Computed values

α-cristobalite SiO2(101) with 4.9 single silanols per nm², band of the Si-O stretch of OH bonded to Si (mixed with the bend of OH bonded to Si; motion of the slab's own bonds; one mode per cell) at the reacting site before the step Hf-O-H* + Zr(NMe2)4 → Hf-O-Zr(NMe2)3* + HNMe2 (earlier: HfCl4 binds at O-H and loses Cl as HCl, then H2O replaces the grafted group's Cl with OH, releasing HCl (three times)), 1.6 nm² cell by GGA-PBEsol (remark: not checked against measurements; rough, from few k-points) → in-plane IR intensity per cell (x + y) 68 km/mol
gaseous AsI2, name: arsenic diiodide by binary-encounter-Bethe (BEB) theory on G0W0 levels//ωB97X-D3(BJ) (remark: not checked against measurements) → σ_ion (total, electron impact, 10 eV) 0.390 Å², σ_ion (total, electron impact, 12 eV) 2.14 Å², σ_ion (total, electron impact, 15 eV) 5.37 Å², σ_ion (total, electron impact, 20 eV) 9.30 Å², σ_ion (total, electron impact, 30 eV) 13.6 Å², σ_ion (total, electron impact, 50 eV) 15.7 Å²
a single V adatom on Rh(100) by transition-state theory on RPBE with r2SCAN+rVV10's prefactor (remark: the same calculation in r2SCAN+rVV10 missed its lab check on barriers) → k_hop per path along the easiest direction (T = 25 °C) 0.027 s⁻¹, k_hop per path along the easiest direction (T = 100 °C) 20 s⁻¹, k_hop per path along the easiest direction (T = 250 °C) 36000 s⁻¹, k_hop per path along the easiest direction (T = 400 °C) 2.3e+06 s⁻¹
aqueous-phase oxidation of Ga(OH)2(H2O)-AsH2 (a model cluster for GaAs) with Cl2 at the Ga-As bond, explicit solvation by 3 extra waters, 1 molar etchant, oxidation in more than one elementary step by B3LYP-D4/C-PCM (remark: this method missed its lab check; rough, as its top isn't a saddle; the metal has fewer neighbors than in many solids, so may react far more easily than its film; the metal may hold too few waters; ωB97M-V's barriers on metals are below measured ones) → ΔG at 25 °C from the lower to the upper of the two points defining the ωB97M-V barrier -8.3 kJ/mol
SiF2I2* → SiF2I* + I* on the Si-terminated (10-11) surface of hexagonal MoSi2 by harmonic transition-state theory on RPBE//rev-vdW-DF2 (remark: the reactant is unbound in this method, so this means little) → 200 °C forward rate constant, log10(k/s⁻¹) 6.8, 300 °C forward rate constant, log10(k/s⁻¹) 7.8, 400 °C forward rate constant, log10(k/s⁻¹) 8.5
reaction Mo(PhEt)2* → Mo(cyclo[C(CHCH3)CHCHCHCHCH])(PhEt)* + H* on Mo(321) precovered with 0.6 PhEt per nm², 1.67 nm² cell, PhEt: ethylbenzene by r2SCAN+rVV10//rev-vdW-DF2 (remark: the same calculation in rev-vdW-DF2 missed its lab check on clean surfaces' barriers; it binds differently on the clean surface) → ΔE_TS relative to the clean surface (gas-phase reference for both) 0.35 eV
one HF molecule on free-standing graphene with a divacancy whose 4 rim atoms are replaced by N, at the transition state for passing through by r2SCAN+rVV10 → highest harmonic vibrational frequency of the guest (sheet fixed) 1683 cm^-1, wavenumber of the guest's 2nd highest vibration in the harmonic approximation (sheet immobilised) 1439 cm^-1, harmonic frequency of the adsorbate's 3rd highest mode (substrate held fixed) 1094 cm^-1, 4th highest harmonic frequency from the guest-only partial Hessian 529 cm^-1, 5th highest harmonic frequency from the guest-only partial Hessian 378 cm^-1, imaginary frequency along the reaction coordinate with the sheet fixed 220 cm^-1
monoclinic HfO2 [P21/c], In on Hf's site next to interstitial H, net spin 1 μB at charge -1 and 0 μB at charge -2, in a metastable form at charge -2 by DD-r2SCAN (remark: one charge is never the lowest (negative U); the pair isn't bound at some charges) → (2-/1-) double acceptor level above the valence band 6.32 eV, (2-/1-) double acceptor level below the conduction band 0.26 eV
monoclinic ZrO2 [P21/c], Pd on Zr's site, net spin 2 μB at charge +2 and 1 μB at charge +1, in a metastable form at charge +1 by DD-r2SCAN (remark: the same atoms are lower as another defect; such values missed their lab check) → vertical emission energy for radiative electron capture at charge state +2 4.19 eV
vanadium in place of an tantalum atom in amorphous TaB2, mean of the per-site values by r²SCAN (remark: a learned potential made the glass) → Q_B(V) 1.20 e, atomic volume of V from Bader analysis 9.4 Å^3, magnetic moment per V atom 0.2 μB, separation of the vanadium atom from its closest neighbor 2.13 Å
bare rutile TiO2(110), ordered monolayer of the phosphonic acid C11H23O3P (R-PO(OH)2 → RPO3H* + H*, R = undec-10-enyl, H* on a surface anion), molecular coverage 3.49 nm⁻², 2 per periodic cell by rev-vdW-DF2 (remark: this kind of calculation missed its lab check; sensitive to the slab's thickness; protons moved, so the layer isn't quite the equation's product) → coating thickness t (highest atom of the surface before coating to highest atom of the monolayer, H ignored) 10.6 Å
W replacing Hf near the interface of amorphous HfO2 on a single WS2 layer, within a-HfO2, 5.7 Å beyond interface 1, first shell of 6 O by HSE06+D3(BJ) (remark: one site in one model; this method missed its lab check) → trap energy above the valence band of 1L WS2, +2/+1 transition 1.62 eV, depth of the (+2/+1) trap level below the conduction band edge of monolayer WS2 0.45 eV, +2/+1 CTL referenced to the VBM of amorphous HfO2 2.92 eV, thermodynamic transition level (+2/+1), energy below the conduction band minimum of amorphous HfO2 2.64 eV
the product complex of the gas-phase abstraction Cu(P(CH3)3)Cp + O → Cu(P(CH2)(CH3)2)Cp + OH, triplet by PBE0-D3(BJ)//ωB97X-D3(BJ) (remark: not checked against measurements) → relative enthalpy ΔH at 298 K (isolated reactants taken as zero) -177.5 kJ/mol
SiH2F2/HfSi(210) (Si termination, lattice parameters b < c < a) by rev-vdW-DF2 (remark: some starts fell apart, so it may be short-lived) → change in zero-point energy upon adsorption 0.01 eV, sum of net atomic Bader charges over the adsorbate -0.72 e, ΔΦ_ads at an area of 1.07 nm² per adsorbate 0.68 eV, highest harmonic vibrational frequency of the adsorbate 1546 cm^-1
aqueous cleavage of the Si-C bond of SiF3-CH2Cl (a cluster model of a low-k film, as made or after a plasma) by water, associative mechanism, in pure water, 3 extra water molecules treated explicitly by ωB97M-V/C-PCM//B3LYP-D4 (remark: this method missed its lab check) → free energy of intermediate 1 (adduct) at 25 °C with respect to the separated reactants 17.9 kJ/mol, Gibbs free energy change from the separated reactants to the second intermediate, an adduct, at 25 °C 26.2 kJ/mol, third-transition-state Gibbs energy measured from the separated reactants, for breaking of the Si-C bond and transfer of H, 25 °C 140.3 kJ/mol, relative Gibbs energy of the post-reaction complex (25 °C, separated reactants as zero) -83.9 kJ/mol
Si vacancy with added 2 H near the interface of nitrided SiO2 on 4H-SiC(11-20), 2.2 Å on the 4H-SiC side of interface 1 by HSE (remark: one site in one model; a metastable level; a broken-symmetry spin state; this method missed its lab check) → position of the +1/0 charge transition level relative to the valence-band maximum of 4H-SiC 0.54 eV
perovskite BaZrO3 with 1 Zn substituting for Zr and 1 O vacancy per 8 formula units, Cm symmetry, lowest in energy of the configurations tested, zero-stress cell, axes a_pc ≤ b_pc ≤ c_pc, single domain at constant strain and 0 K by LDA (remark: the same calculation in r2SCAN+rVV10 missed its lab check; the cell is polar, so this may be a frozen ferroelectric's response) → static relative permittivity ε_r (lowest principal value) 35.4, median eigenvalue of the static permittivity tensor ε_s 41.5, max. principal static k-value 43.7
loss of the acetylacetonate ligand from Ir(acac)(CO)2* to give Ir(CO)2* + acac* on Ir(111) bearing 7.4 preadsorbed O per nm², 1.61 nm² cell, acac: acetylacetonate by optB88-vdW//rev-vdW-DF2 (remark: the same calculation in rev-vdW-DF2 missed its lab check on clean surfaces' barriers; the barrier may be far too high, as the path may not begin at the reactant's lowest pose; DFT didn't follow the whole path) → forward activation barrier from the adsorbed reactant 1.53 eV, transition-state energy relative to the gas-phase reactant -0.33 eV, ΔE_TS relative to the clean surface (gas-phase reference for both) 1.45 eV
cluster of 2 tantalum atoms on an octahedrally coordinated (1T) PtSe2 monolayer, putative global minimum, including any reaction with the surface by rev-vdW-DF2 (remark: the same calculation in r2SCAN+rVV10 missed its lab check; an atom lies within the surface; it reacts with the surface, and a lower structure may well be missing) → energy gain per atom on clustering of isolated adatoms (positive if clustering is favorable) 0.43 eV
transition state of the gas-phase reaction Hf(MeCp)2(CH3)2 + cyclo[NHSiH2NHSiH2] → Hf(NHSiH2NHSiH2CH3)(MeCp)2(CH3), singlet path; second reactant: a molecular model of a silazane ring of two Si; surface modeled: silicon nitride by ωB97X-D3(BJ) → unsigned imaginary frequency ν_i 146 cm^-1, r_Hf–Si (extra reactant–reactant bond) 3.23 Å, Mayer bond index of the additional Hf–Si bond joining the two reactants 0.17, net Hirshfeld charge on the first reactant moiety 0.05 e
GaP (F-43m) at a substitutional Be doping level of 3.9×10²⁰ cm⁻³ (Ga-site dopant fraction x = 1.56%), periodic charge-neutral doping, pristine r2SCAN lattice constants, SOC not included by LAK on r2SCAN geometries (remark: not checked against measurements) → rigid-band E_V − E_F of the undoped host at the same hole density 0.132 eV, electronic density of states at E_F from the undoped band structure, held rigid with the same number of valence band holes 4.5e+21 per eV per cm³
a-Ga-Zn-O (cation ratio Ga:Zn = 1:1), Zn atom (bonded to 4 O; 3.93 Å from the defect) at an O vacancy holding one H (charge -1; as H on metal; the missing O was bonded to 2 Ga and 1 Zn; nearest metals Zn at 1.7 Å, Ga at 1.7 Å, Ga at 2.1 Å, Zn at 3.4 Å and Ga at 3.5 Å) by r²SCAN (remark: not checked against measurements; a learned potential made the glass; metals trap two of the electrons; without the cell's charged background, about 0.2 eV higher per unit of positive charge; with the core hole its sign may differ) → Zn 1s binding energy shift in the initial-state approximation, relative to the Zn mean in the pristine film 0.03 eV, initial-state ΔBE(Zn 1s) vs. the same atom without the defect 0.03 eV
clean Cu(111) surface, N atom (in H3N2; bonded to 2 H and N, and to Cu of the surface) of the adsorbed product of the step N2H4 → NHNH2* + H* (N2H4 dissociates at a bond to H), adsorbate coverage of 1.14 per nm² by PBEsol ΔSCF on r2SCAN+rVV10 geometries (remark: not checked against measurements; the product may have lower forms) → work-function-corrected N 1s BE shift (adsorbate-free surface Φ added) relative to N bonded to 2 H and N in gas-phase N2H4 -0.82 eV
diamond-cubic Ge [Fd-3m], Nb on Ge's site, at the measured lattice, charge -1, spin 1, about Td symmetry, nucleus: Ge with 3 Ge at 2.44 Å and 1 Nb at 2.53 Å, 2.53 Å from the atom with the most spin, mean of 4 alike by r2SCAN on HSE06 geometries (remark: a mean over unlike nuclei or directions; the isotropic part lacks core polarization) → ⁷³Ge isotropic HF parameter a 14.0 MHz, anisotropic ⁷³Ge hyperfine coupling constant b (A∥ = a + 2b) 0.39 MHz
oxidative addition W(CO)5(g) + CH3OH(g) → WH(CH3O)(CO)5(g) by r2SCAN-D4//ωB97X-D3(BJ) (remark: the same calculation in ωB97M-V missed its lab check on transition metals' reaction enthalpies; the path may end in a higher isomer of the product) → enthalpy change of the reaction at 298 K -19.1 kJ/mol
single H atom inserted into amorphous Ru72B28, in one simulation cell, at the highest saddle point of the most favorable long-range diffusion path, 1.67, 1.69 and 1.75 Å from neighboring Ru atoms by r²SCAN (remark: a learned potential made the glass) → QTAIM charge on H -0.22 e, approximate partial volume of H 3.7 Å^3, maximum host-atom displacement d_max (found for ruthenium) 0.22 Å
ordered Hf0.5Zr0.5O2 [Pc], V_O-Ta_Hf pair, chemically ordered alloy, most stable configuration at every charge state by HSE (remark: the supercell may bias an open shell's anisotropy; not checked against measurements) → lowest principal elastic dipole moment at charge 0 (positive sign: defect expands the lattice) -7.5 eV, median of the three elastic dipole tensor eigenvalues for the defect with charge 0 (positive when the crystal tends to expand) -4.6 eV, P_1 in the 0 charge state (elastic dipole principal values ordered P_1 ≥ P_2 ≥ P_3, positive for dilatation of the crystal) -3.3 eV
Si-substituted rutile GeO2 (P42/mnm) ([Si] = 2.2×10²¹ cm⁻³, 6.25% of Ge sites), periodic charge-neutral doping, pristine r2SCAN lattice constants, SOC not included by TASK on r2SCAN geometries (remark: not checked against measurements) → electron–dopant scattering potential (rms matrix element × cell volume) for states 0.90 Å⁻¹ apart and 1.89 eV from the band edge 41 eV Å³
Si-O bond scission in Si(CH3)2(OH)-OSiH3 (low-k SiCOH cluster model) by aqueous F⁻ in the presence of NH4⁺, with 3 extra water molecules treated explicitly, 1 mol L⁻¹ preassembled etchant, via an associative pathway by PBE0-D3(BJ)/SMD//B3LYP-D4 (remark: this method missed its lab check) → Gibbs energy of activation at 25 °C taken as the largest increase from the reactants or any preceding minimum 75.7 kJ/mol, log10 of the Eyring rate constant per bond (s⁻¹) at 25 °C and 1 M preassociated etchant -0.5
surface step Al(C2H5)3(ads) → Al(C2H5)2(ads) + C2H5(ads) on Al/Sc-terminated Al3Sc(111) with a preadsorbed acac coverage of 2.5 nm⁻², 2.03 nm² cell, acac: acetylacetonate by optB88-vdW//rev-vdW-DF2 (remark: the same calculation in rev-vdW-DF2 missed its lab check on clean surfaces' barriers; the layer rearranges into a higher form than its reference, and a lower one may exist; the clean surface's cell may differ in width) → ΔE_TS relative to the clean surface (gas-phase reference for both) 0.48 eV
4H-SiC, O_C-N_C pair, hk configuration on the C sublattice, M = 0 μB (q = +1) and 1 μB (q = 0), metastable geometry in the +1 charge state by r2SCAN + one-dimensional multiphonon theory with HSE06 coupling (remark: one charge is never the lowest (negative U); from an extrapolated curve; other routes probably dominate; such values missed their lab check badly, and real capture can be far faster) → σ_n(T = 300 K) for direct multiphonon capture of an electron at a defect of charge +1 2.3e-15 cm²
SiH3N(CH3)2 on Si-terminated C54 TiSi2(111) with preadsorbed CH3 (8.8 nm⁻²), 1.36 nm² surface supercell by optB88-vdW//rev-vdW-DF2 (remark: the same calculation in rev-vdW-DF2 missed its lab check on clean surfaces; the surface itself rearranges; an adsorbed state may be short-lived; it may split as it lands; may include a further rebuilding of the surface; it binds differently on the clean surface) → shift in adsorption energy vs. the clean surface (positive if weaker) 0.47 eV